Calculated properties

Q: What does GGA-PBEsol give for GeSi5N8 (F-43m) (-1.6% uniaxial strain along [111])?
A: The frequency of the lowest Γ-point optical mode (negative values denote imaginary frequencies) is 284.1 cm-1, the average lattice thermal conductivity at 300 K is 88.05 W/m·K, the lattice thermal conductivity κ_⊥ (normal to c) at 300 K is 86.93 W/m·K, the lattice thermal conductivity in the c direction at 300 K is 90.29 W/m·K and the directionally averaged lattice thermal conductivity at 300 K without isotope scattering is 94.40 W/m·K.

Task: estimate the r2SCAN meta-GGA result for Zr₃Cu₂AuAl₃ (P6̄2m) (remark: doubtful).
Answer: ab-plane electron-phonon resistivity at 300 K 170.7 uOhm cm, phonon contribution to the c-axis resistivity at 300 K 82.52 uOhm cm, total EPC strength λ 0.304 and average distance an electron travels between collisions at 300 K 5.319 nm

Q: What does mTASK give for CaMgSF₂ (P4mm) (remark: doubtful)?
A: The m_h* (harmonic average over directions) is 0.992 mₑ.

Task: estimate the HSE06 hybrid DFT result for In₄AlGaN₆ (Pm).
Answer: length of lattice vector a 5.892 Å, length of lattice vector b 3.381 Å, c-axis lattice parameter 8.316 Å, density ρ 6.415 g/cc, ⟨d_NN⟩ 2.014 Å and β (conventional cell) 90.27 degrees

Q: What does r2SCAN meta-GGA give for Ca₂Cu₄Te₃Se (Cm)?
A: The frequency of the lowest Γ-point optical mode (negative values denote imaginary frequencies) is 38.01 cm-1.

Task: estimate the SevenNet-0 (machine-learned potential) result for TiGaSi (Cmcm) (+2.4% biaxial strain in the (001) plane, other dimensions held).
Answer: frequency of the lowest Γ-point optical mode (negative values denote imaginary frequencies) 59.19 cm-1

Q: What does RS-DDH give for scheelite-type calcium tungsten oxide?
A: The computed direct band gap is 6.689 eV.

Task: estimate the Stillinger-Weber (force field) result for Cd₃ZnS₃Te (Pm) (+0.5% biaxial strain in the (010) plane) (remark: without LO-TO splitting).
Answer: highest Γ-point phonon frequency 424 cm-1

Task: estimate the HSE06 hybrid DFT result for SrPbSn2O6 (Imm2).
Answer: volume 13.4 Å^3/atom

Experimentally, unstrained MgTiO3 (geikielite, R-3) has a band gap of 3.7 eV.
Q: What does DD-r2SCANH give for magnesium metatitanate (Pnma) (on the lattice of MgSiO3)?
A: The computed E_gap is 4.67 eV.

Q: What does r2SCAN meta-GGA give for Sc2YGaN4 (R3m) (on the lattice of Sc2InGaN4) (remark: without LO-TO splitting)?
A: The highest Γ-point phonon frequency is 681 cm-1.

Task: estimate the DFT-LDA result for InGaAl₂Sb₄ (P4̄2m).
Answer: heat of formation -0.13 eV per atom